Relaxed structures from a DFT study of the step O-H* + SiMe3(NMe2) → O-SiMe3* + HNMe2 on β-Si3N4(0001) with 6.0 OH and 6.0 NH per nm²

They can include metastable forms, forms that only their symmetry keeps from distorting, and reference structures, such as a clean host or a free molecule. Many lattices were held, and may come from another functional. Learned potentials proposed many of the starting structures, and made any amorphous part.

A slab (3 C, 44 H, 60 N, 9 O and 46 Si atoms), relaxed in r2SCAN+rVV10 with the first 60 atoms held:
162
Lattice="13.1581 0 0 -6.5791 11.3953 0 0 0 22" pbc="T T F"
H 10.907 0.976 4.75
H 6.859 1.361 4.75
H 1.971 1.461 4.75
H 4.328 4.775 4.75
H 0.28 5.159 4.75
H 8.55 5.26 4.75
H -2.251 8.573 4.75
H 6.859 8.958 4.75
H 1.971 9.058 4.75
H 4.546 1.866 5.11
H -0.657 2.727 5.11
H 9.268 3.005 5.109
H -2.033 5.664 5.11
H 5.922 6.525 5.11
H 2.69 6.803 5.109
H 4.546 9.463 5.11
H -0.657 10.323 5.11
H -3.89 10.602 5.109
N 8.772 0 5.947
Si 10.487 0.212 5.947
Si 7.731 1.378 5.947
Si 1.52 2.207 5.947
N -0.203 2.392 5.947
N 4.609 2.426 5.947
N 8.752 2.779 5.947
N 2.193 3.798 5.947
Si 3.908 4.011 5.947
Si 1.152 5.177 5.947
Si 8.099 6.006 5.947
N -1.97 6.225 5.947
N 6.376 6.19 5.947
N 2.173 6.577 5.947
N -4.386 7.597 5.947
Si -2.672 7.809 5.947
Si 7.731 8.975 5.947
Si 1.52 9.804 5.947
N -0.203 9.989 5.947
N 4.609 10.023 5.947
N -4.406 10.375 5.947
N 4.386 0 7.399
N 10.985 1.02 7.399
N 1.97 1.372 7.399
N 6.782 1.406 7.399
Si 5.059 1.591 7.399
Si -1.152 2.42 7.399
Si 9.251 3.586 7.399
N -2.193 3.798 7.399
N 4.406 4.818 7.399
N 0.203 5.205 7.399
N 8.549 5.171 7.399
Si -1.52 5.39 7.399
Si 5.427 6.218 7.399
Si 2.672 7.384 7.399
N 4.386 7.597 7.399
N -2.173 8.617 7.399
N 1.97 8.969 7.399
N 6.782 9.003 7.399
Si 5.059 9.188 7.399
Si -1.152 10.017 7.399
Si -3.908 11.183 7.399
Si 10.493 0.198 8.848
Si 7.74 1.391 8.847
N 4.615 2.412 8.847
N 8.769 2.789 8.849
Si 3.913 3.998 8.845
Si 1.159 5.191 8.846
Si 8.085 6.007 8.848
N -1.967 6.206 8.849
N 6.359 6.191 8.848
N 2.184 6.591 8.849
Si 7.739 8.983 8.846
Si 1.501 9.807 8.847
N 4.612 10.005 8.848
N -4.399 10.389 8.849
N 8.772 0 8.871
Si 1.509 2.211 8.851
N -0.218 2.395 8.852
N 2.193 3.802 8.868
N -4.384 7.595 8.868
Si -2.664 7.796 8.85
N -0.224 9.996 8.851
N 10.999 0.993 10.3
N 1.96 1.389 10.304
N 6.799 1.429 10.298
Si 5.077 1.587 10.308
Si -1.159 2.402 10.316
Si 9.248 3.601 10.312
N 4.414 4.797 10.293
N 0.217 5.228 10.297
N 8.521 5.168 10.298
Si -1.505 5.389 10.314
Si 5.415 6.205 10.31
Si 2.661 7.405 10.311
N -2.163 8.591 10.301
N 1.939 8.974 10.299
N 6.791 8.988 10.286
Si 5.078 9.178 10.307
Si -1.173 10.005 10.316
Si -3.923 11.198 10.317
N 4.381 0.005 10.41
N -2.188 3.796 10.416
N 4.381 7.593 10.41
N -0.162 2.414 11.732
N 4.572 2.454 11.713
N 8.762 2.728 11.717
N -2.018 6.247 11.716
N 6.408 6.208 11.72
N 2.173 6.538 11.719
N -0.17 10.019 11.718
N 4.564 10.034 11.713
N -4.442 10.313 11.671
Si 10.471 0.216 11.763
Si 7.732 1.357 11.763
Si 1.545 2.209 11.771
Si 3.886 4.028 11.755
Si 1.149 5.164 11.759
Si 8.114 6.006 11.766
Si -2.698 7.831 11.774
Si 7.725 8.945 11.755
Si 1.532 9.815 11.765
N 2.189 3.806 11.889
N 8.765 7.585 11.896
N 2.193 11.394 11.897
H 4.112 1.825 12.371
H 9.536 2.631 12.377
H -0.46 3.149 12.375
H -2.489 5.626 12.376
H 2.949 6.44 12.377
H 6.114 6.938 12.373
H 4.096 9.411 12.373
H -0.483 10.725 12.387
H -3.96 10.559 12.528
H 11.855 1.418 12.938
O 2.087 1.36 13.039
H 6.024 1.98 12.972
H 8.449 4.219 12.985
H 5.261 5.219 12.97
H -0.57 5.757 12.978
H 1.865 8.032 12.987
H -1.303 8.975 13.005
H 6.015 9.552 12.967
O 10.947 1.085 13.062
O 6.745 1.333 13.066
O 4.344 4.902 13.059
O 0.166 5.125 13.065
O 8.634 5.17 13.069
O -2.218 8.662 13.092
O 6.735 8.903 13.057
O 2.054 8.982 13.069
Si 2.091 1.354 14.712
H 4.539 1.688 14.937
H 0.498 3.245 14.906
H 3.696 3.249 14.89
H -5.331 10.416 14.882
H -3.566 10.445 14.868
H -0.349 1.689 15.051
C -4.456 10.969 15.236
C 0.566 2.231 15.314
C 3.64 2.223 15.263
H -4.438 10.896 16.329
H 0.583 2.318 16.405
H 3.681 2.265 16.357

A slab (3 C, 44 H, 60 N, 9 O and 46 Si atoms), relaxed in rev-vdW-DF2 with the first 60 atoms held:
162
Lattice="13.1581 0 0 -6.5791 11.3953 0 0 0 22" pbc="T T F"
H 10.907 0.976 4.75
H 6.859 1.361 4.75
H 1.971 1.461 4.75
H 4.328 4.775 4.75
H 0.28 5.159 4.75
H 8.55 5.26 4.75
H -2.251 8.573 4.75
H 6.859 8.958 4.75
H 1.971 9.058 4.75
H 4.546 1.866 5.11
H -0.657 2.727 5.11
H 9.268 3.005 5.109
H -2.033 5.664 5.11
H 5.922 6.525 5.11
H 2.69 6.803 5.109
H 4.546 9.463 5.11
H -0.657 10.323 5.11
H -3.89 10.602 5.109
N 8.772 0 5.947
Si 10.487 0.212 5.947
Si 7.731 1.378 5.947
Si 1.52 2.207 5.947
N -0.203 2.392 5.947
N 4.609 2.426 5.947
N 8.752 2.779 5.947
N 2.193 3.798 5.947
Si 3.908 4.011 5.947
Si 1.152 5.177 5.947
Si 8.099 6.006 5.947
N -1.97 6.225 5.947
N 6.376 6.19 5.947
N 2.173 6.577 5.947
N -4.386 7.597 5.947
Si -2.672 7.809 5.947
Si 7.731 8.975 5.947
Si 1.52 9.804 5.947
N -0.203 9.989 5.947
N 4.609 10.023 5.947
N -4.406 10.375 5.947
N 4.386 0 7.399
N 10.985 1.02 7.399
N 1.97 1.372 7.399
N 6.782 1.406 7.399
Si 5.059 1.591 7.399
Si -1.152 2.42 7.399
Si 9.251 3.586 7.399
N -2.193 3.798 7.399
N 4.406 4.818 7.399
N 0.203 5.205 7.399
N 8.549 5.171 7.399
Si -1.52 5.39 7.399
Si 5.427 6.218 7.399
Si 2.672 7.384 7.399
N 4.386 7.597 7.399
N -2.173 8.617 7.399
N 1.97 8.969 7.399
N 6.782 9.003 7.399
Si 5.059 9.188 7.399
Si -1.152 10.017 7.399
Si -3.908 11.183 7.399
N 8.772 0 8.89
Si 10.496 0.205 8.864
Si 7.734 1.39 8.863
Si 1.514 2.206 8.867
N -0.218 2.397 8.864
N 4.612 2.411 8.859
N 8.772 2.787 8.861
N 2.193 3.803 8.885
Si 3.915 4.005 8.861
Si 1.152 5.19 8.863
Si 8.089 6.001 8.865
N -1.969 6.205 8.861
N 6.359 6.194 8.861
N 2.185 6.59 8.862
N -4.384 7.595 8.887
Si -2.661 7.802 8.867
Si 7.732 8.982 8.862
Si 1.505 9.801 8.864
N -0.224 9.999 8.864
N 4.61 10.004 8.861
N -4.398 10.388 8.861
N 11.007 0.988 10.33
N 1.955 1.387 10.335
N 6.799 1.438 10.328
Si 5.071 1.594 10.332
Si -1.149 2.404 10.342
Si 9.247 3.592 10.338
N 4.421 4.793 10.323
N 0.216 5.237 10.327
N 8.514 5.163 10.328
Si -1.512 5.395 10.34
Si 5.424 6.208 10.336
Si 2.658 7.397 10.337
N -2.156 8.586 10.333
N 1.931 8.97 10.33
N 6.79 8.993 10.316
Si 5.071 9.183 10.333
Si -1.166 10.007 10.342
Si -3.925 11.19 10.341
N 4.381 0.005 10.432
N -2.187 3.795 10.439
N 4.38 7.593 10.432
N -4.435 10.313 11.714
Si 10.476 0.219 11.809
Si 7.725 1.361 11.809
Si 1.548 2.201 11.819
N -0.168 2.417 11.783
N 4.569 2.444 11.762
N 8.774 2.73 11.766
Si 3.892 4.031 11.8
Si 1.142 5.167 11.805
Si 8.113 5.997 11.814
N -2.022 6.237 11.765
N 6.399 6.214 11.771
N 2.183 6.541 11.77
Si -2.694 7.837 11.823
Si 7.718 8.947 11.801
Si 1.53 9.808 11.812
N -0.178 10.027 11.769
N 4.561 10.024 11.763
N 2.188 3.807 11.934
N 8.764 7.583 11.946
N 2.193 11.394 11.945
H 4.072 1.805 12.399
H 9.57 2.608 12.412
H -0.456 3.186 12.41
H -2.524 5.608 12.411
H 2.981 6.417 12.412
H 6.116 6.975 12.41
H 4.058 9.393 12.407
H -0.482 10.765 12.423
H -3.934 10.562 12.57
H 11.868 1.455 12.963
H 5.978 1.969 12.99
H 8.477 4.185 13.012
H 5.272 5.258 12.997
H -0.613 5.748 13.001
H 1.895 8.001 13.014
H -1.29 9.014 13.035
H 5.969 9.539 12.99
O 10.955 1.104 13.112
O 2.111 1.348 13.093
O 6.724 1.335 13.117
O 4.352 4.918 13.111
O 0.143 5.122 13.115
O 8.643 5.151 13.122
O -2.206 8.673 13.149
O 6.713 8.901 13.108
O 2.066 8.966 13.122
Si 2.098 1.348 14.787
H -3.558 10.422 14.938
H 4.56 1.68 15.041
H 0.494 3.255 14.975
H 3.714 3.255 14.992
H -5.339 10.398 14.958
H -0.36 1.685 15.109
C -4.454 10.951 15.31
C 0.56 2.231 15.379
C 3.651 2.218 15.361
H -4.432 10.883 16.411
H 0.576 2.311 16.479
H 3.674 2.254 16.463

A slab (3 C, 44 H, 60 N, 9 O and 46 Si atoms), relaxed in PBEsol with the first 60 atoms held:
162
Lattice="13.1581 0 0 -6.5791 11.3953 0 0 0 22" pbc="T T F"
H 10.907 0.976 4.75
H 6.859 1.361 4.75
H 1.971 1.461 4.75
H 4.328 4.775 4.75
H 0.28 5.159 4.75
H 8.55 5.26 4.75
H -2.251 8.573 4.75
H 6.859 8.958 4.75
H 1.971 9.058 4.75
H 4.546 1.866 5.11
H -0.657 2.727 5.11
H 9.268 3.005 5.109
H -2.033 5.664 5.11
H 5.922 6.525 5.11
H 2.69 6.803 5.109
H 4.546 9.463 5.11
H -0.657 10.323 5.11
H -3.89 10.602 5.109
N 8.772 0 5.947
Si 10.487 0.212 5.947
Si 7.731 1.378 5.947
Si 1.52 2.207 5.947
N -0.203 2.392 5.947
N 4.609 2.426 5.947
N 8.752 2.779 5.947
N 2.193 3.798 5.947
Si 3.908 4.011 5.947
Si 1.152 5.177 5.947
Si 8.099 6.006 5.947
N -1.97 6.225 5.947
N 6.376 6.19 5.947
N 2.173 6.577 5.947
N -4.386 7.597 5.947
Si -2.672 7.809 5.947
Si 7.731 8.975 5.947
Si 1.52 9.804 5.947
N -0.203 9.989 5.947
N 4.609 10.023 5.947
N -4.406 10.375 5.947
N 4.386 0 7.399
N 10.985 1.02 7.399
N 1.97 1.372 7.399
N 6.782 1.406 7.399
Si 5.059 1.591 7.399
Si -1.152 2.42 7.399
Si 9.251 3.586 7.399
N -2.193 3.798 7.399
N 4.406 4.818 7.399
N 0.203 5.205 7.399
N 8.549 5.171 7.399
Si -1.52 5.39 7.399
Si 5.427 6.218 7.399
Si 2.672 7.384 7.399
N 4.386 7.597 7.399
N -2.173 8.617 7.399
N 1.97 8.969 7.399
N 6.782 9.003 7.399
Si 5.059 9.188 7.399
Si -1.152 10.017 7.399
Si -3.908 11.183 7.399
N 8.772 -0.001 8.887
Si 10.494 0.204 8.857
Si 7.734 1.388 8.856
Si 1.516 2.208 8.862
N -0.214 2.398 8.858
N 4.609 2.412 8.853
N 8.772 2.783 8.855
N 2.193 3.803 8.882
Si 3.914 4.005 8.854
Si 1.153 5.189 8.856
Si 8.09 6.003 8.858
N -1.974 6.205 8.855
N 6.362 6.196 8.855
N 2.186 6.587 8.856
N -4.383 7.595 8.884
Si -2.663 7.803 8.862
Si 7.733 8.98 8.855
Si 1.505 9.802 8.857
N -0.223 10.001 8.86
N 4.607 10.005 8.856
N -4.399 10.387 8.856
N 11.011 0.99 10.316
N 1.958 1.386 10.326
N 6.795 1.44 10.313
Si 5.066 1.592 10.322
Si -1.148 2.407 10.331
Si 9.249 3.588 10.327
N 4.427 4.796 10.308
N 0.211 5.241 10.311
N 8.513 5.156 10.313
Si -1.518 5.394 10.329
Si 5.426 6.213 10.326
Si 2.661 7.393 10.328
N -2.15 8.587 10.321
N 1.931 8.965 10.315
N 6.785 8.99 10.301
Si 5.067 9.182 10.323
Si -1.165 10.01 10.334
Si -3.925 11.187 10.333
N 4.38 0.005 10.425
N -2.187 3.794 10.429
N 4.38 7.593 10.426
N -4.438 10.306 11.698
Si 10.477 0.223 11.792
Si 7.723 1.358 11.79
Si 1.55 2.206 11.803
N -0.168 2.425 11.774
N 4.564 2.443 11.754
N 8.781 2.724 11.759
Si 3.892 4.037 11.781
Si 1.137 5.168 11.785
Si 8.117 5.992 11.796
N -2.031 6.23 11.758
N 6.4 6.22 11.765
N 2.188 6.539 11.764
Si -2.692 7.84 11.81
Si 7.716 8.939 11.781
Si 1.534 9.806 11.793
N -0.177 10.035 11.762
N 4.557 10.021 11.757
N 2.188 3.812 11.922
N 8.765 7.579 11.941
N 2.194 11.393 11.938
H 4.016 1.812 12.364
H 9.6 2.548 12.37
H -0.424 3.236 12.37
H -2.591 5.606 12.368
H 3.009 6.36 12.372
H 6.152 7.026 12.372
H 3.994 9.397 12.367
H -0.446 10.82 12.382
H -3.958 10.568 12.564
H 11.871 1.517 12.85
H 5.922 1.94 12.868
H 8.534 4.143 12.883
H 5.278 5.318 12.878
H -0.676 5.717 12.875
H 1.953 7.964 12.887
H -1.279 9.073 12.914
H 5.914 9.505 12.87
O 10.971 1.136 13.061
O 6.689 1.333 13.063
O 2.123 1.353 13.069
O 4.369 4.948 13.06
O 0.104 5.121 13.059
O 8.662 5.114 13.068
O -2.174 8.687 13.106
O 2.087 8.935 13.067
O 6.682 8.898 13.058
Si 2.097 1.353 14.763
H 0.495 3.257 14.935
H -5.338 10.405 14.896
H -3.553 10.434 14.921
H 4.555 1.684 15.042
H 3.709 3.259 14.952
H -0.36 1.685 15.058
C 0.558 2.231 15.338
C 3.64 2.227 15.339
C -4.46 10.959 15.273
H 0.565 2.311 16.44
H 3.647 2.284 16.442
H -4.466 10.883 16.375
